DFT results

crystal	theory	result
magnesium cyanamide (01$\bar{1}$2) covered by pentatungsten trisilicide (100)	r2SCAN+rVV10	shortest nearest-neighbour distance across the interface 2.25 Å; dipole potential step across the interface 1.47 eV
zinc rhodium oxide (110) covered by YAg(110)	r2SCAN+rVV10	shortest nearest-neighbour distance across the interface 2.11 Å; dipole potential step across the interface -0.783 eV
SrN$_{2}$O$_{6}$(100) covered by gold(100), fit 2	r2SCAN+rVV10	shortest nearest-neighbour distance across the interface 2.48 Å; dipole potential step across the interface 0.0798 eV
Ge$_{2}$As$_{2}$Te$_{5}$(0001) covered by titanium trialuminide (101)	r2SCAN+rVV10	shortest nearest-neighbour distance across the interface 2.67 Å; dipole potential step across the interface 0.135 eV
Pm-3m CuAu3(110) on P-3m1 CaMg2N2(10-11), fit 2	r2SCAN+rVV10	shortest nearest-neighbour distance across the interface 1.91 Å; dipole potential step across the interface 2.12 eV
P3121 GeO2(10-10) on I41/amd SrCu2O2(100)	r2SCAN+rVV10	shortest nearest-neighbour distance across the interface 1.79 Å
copper niobium sulfide (110) covered by lanthanum niobate (010)	r2SCAN+rVV10	shortest nearest-neighbour distance across the interface 1.93 Å
GST124(0001) covered by silicon ditelluride (0001), fit 2	r2SCAN+rVV10	shortest nearest-neighbour distance across the interface 3.78 Å; dipole potential step across the interface 0.0401 eV
zinc gallate (100) covered by magnesium oxide (100)	r2SCAN+rVV10	shortest nearest-neighbour distance across the interface 1.92 Å; dipole potential step across the interface -1.42 eV
AgYTe$_{2}$(001) covered by platinum(100)	r2SCAN+rVV10	shortest nearest-neighbour distance across the interface 2.58 Å; dipole potential step across the interface 1.59 eV
Fm-3m Al(110) on F-43m InP(110)	r2SCAN+rVV10	shortest nearest-neighbour distance across the interface 2.35 Å; dipole potential step across the interface -0.444 eV
Pnnm CuSe2(101) on P-4m2 CdZnTe2(100) [zincblende (110)], fit 4	r2SCAN+rVV10	shortest nearest-neighbour distance across the interface 2.54 Å; dipole potential step across the interface 0.151 eV
tungsten disulfide (0001) covered by Ta$_{4}$AlC$_{3}$(0001)	r2SCAN+rVV10	shortest nearest-neighbour distance across the interface 2.51 Å; dipole potential step across the interface 0.465 eV
zinc tin arsenide (100) covered by titanium nitride (100)	r2SCAN+rVV10	shortest nearest-neighbour distance across the interface 2.21 Å; dipole potential step across the interface -1.08 eV
RuGa$_{2}$(001) covered by niobium digermanide (0001), fit 2	r2SCAN+rVV10	shortest nearest-neighbour distance across the interface 2.54 Å; dipole potential step across the interface -0.0661 eV
barium bromide (001) covered by Bi$_{4}$Se$_{3}$(0001)	r2SCAN+rVV10	shortest nearest-neighbour distance across the interface 3.51 Å; dipole potential step across the interface -0.0342 eV